DFT results

## Pm-3m SrTl(110) on an I41/amd YPO4(110) substrate
r2SCAN+rVV10 with HSE06 band edges results
remark: this method failed a lab check: a barrier's change between two metals on one substrate
Ec − EF at the interface: 2.33 eV
EF − Ev at the interface: 5.54 eV